Computed values

hydroxylated wurtzite ZnO(0001) (5.6 bridging OH/nm²), surface Zn atom (bonded to 4 O; 1.3 Å below the adsorbate-free surface's top heavy atom; one of 3 alike) beside intact adsorbed Si2H6, coverage 0.92 per nm² by r2SCAN ΔSCF on r2SCAN+rVV10 geometries (remark: its lab check passed, but had no case like this; the slab has an unscreened polarization field; the slab's own field lowers the top's lines by roughly 0.2 eV against the substrate's; its calibration, in a metal, may not carry over; at best metastable, as a reacted form is lower; a bond of the surface opens) → binding energy E_b of the zinc 2p3/2 level with respect to the vacuum level of the surface without adsorbates (calibrated to one measured line) 1024.67 eV